- LiLa12Co6 in Im-3: PBEsol+DMFT at 600 K with a fixed double counting, paramagnetic theoretical paramagnetic-phase band gap from dynamical mean-field theory 0.0 eV, DFT+DMFT mass enhancement factor 1.14, Sommerfeld coefficient γ per formula unit from DMFT 66.6 mJ/(mol K²), highest DMFT-calculated instantaneous local moment along the quantization axis 1.45 μB, maximum single-axis long-lived local moment of the paramagnetic phase from DMFT 0.17 μB